DFT results

anion dissociation (SnF2I⁻ → SnFI + F⁻, gas phase) by ωB97M-V//ωB97X-D3(BJ) (remark: not checked against measurements) → E_diss at 0 K 3.66 eV
reaction C2* → 2 C* on Si-terminated MnP-type RhSi(011) (axes b < a < c) by optB88-vdW//rev-vdW-DF2 (remark: not checked against measurements) → ΔE of reaction with adsorbates at infinite separation 1.32 eV
pristine (0001) facet of α-phase Al2O3, Al atom (bonded to 3 C, and to O and Al of the surface) of intact adsorbed AlEt3, at a coverage of 0.73/nm² by HSE06 ΔSCF on r2SCAN+rVV10 geometries (remark: not checked against measurements; at best metastable, as a reacted form is lower) → shift in Al 2p3/2 binding energy from that of Al bonded to 3 C in triethylaluminium vapour -0.57 eV
aluminum adatom on a (112)-oriented, Al/Ru-terminated surface of Os2Al3-structure Ru2Al3, most stable termination, unreconstructed by DFT-PBEsol (remark: not checked against measurements; this ideal face wouldn't be stable in equilibrium; uses lower magnetic states in which it wasn't relaxed) → effective formation energy at 300 °C relative to the stoichiometric bulk crystal -0.03 eV
bare W(110) versus amorphous Si3N4 with 4.3 NH2 and 4.3 NH per nm², initial uptake of HfCl4 after the inhibitor CF3COOH (100 Pa; a full layer wherever it stays), precursor at 10 Pa by transition-state theory on rev-vdW-DF2//r2SCAN+rVV10 (no better than guessing on published processes) (remark: this method missed its lab check on sticking probabilities; first steps on ideal surfaces, not a film's selectivity; one patch of a glass that a learned potential made; the limits are for a further step that takes 1 s or no time; the slab has a lower form; this approach missed its lab check on selectivity; uptake on Si3N4 is rough; uptake on W(110) is rough) → lower limit of log10 r_uptake(W(110)) − log10 r_uptake(Si3N4) at 150 °C 10.1, lower limit of log10 r_uptake(W(110)) − log10 r_uptake(Si3N4) at 250 °C 5.9, lower limit of log10 r_uptake(W(110)) − log10 r_uptake(Si3N4) at 350 °C 3.0, orders of magnitude by which uptake on W(110) is faster than on Si3N4 at 150 °C, upper limit 13.2, orders of magnitude by which uptake on W(110) is faster than on Si3N4 at 250 °C, upper limit 11.8, orders of magnitude by which uptake on W(110) is faster than on Si3N4 at 350 °C, upper limit 10.8
upward diffusion of subsurface carbon at the Al/Co-terminated (110) facet of CoAl, 1.5 × 10¹⁴ C atoms/cm², migration from the most favorable site 2.15–4.3 Å deep to the most favorable one no deeper than 2.15 Å by rev-vdW-DF2 (remark: not checked against measurements; a whole plane shifted sideways, so it may depend on the slab's size) → effective barrier for the overall process, ZPE not included 0.74 eV, ΔZPE‡ -0.03 eV, attempt frequency at 300 °C 8.8e+12 s⁻¹
hydroxylated m-HfO2(-111) slab with 2.3 singly coordinated and 2.3 bridge-bonded OH groups per nm² of surface, Cl atom (in C10H10ClHf; bonded to Hf, and to Hf of the surface) of the adsorbed product of the step O-H* + HfCp2Cl2 → O-Hf(C5H5)2Cl* + HCl, at a coverage of 0.76/nm² by r2SCAN on r2SCAN+rVV10 geometries (remark: the product may have lower forms) → Bader charge on Cl in the ground state -0.69 e, Bader charge on Cl in the core-hole state, including the charge of the hole 0.02 e, adsorbate's uptake of Bader electrons in response to core ionisation (overstates the charge transfer) 0.15
gaseous SeH(SiH3), name: hydrido(silyl)selenium by ωB97M-V//ωB97X-D3(BJ) → ΔE for cation relaxation from the neutral equilibrium structure -0.23 eV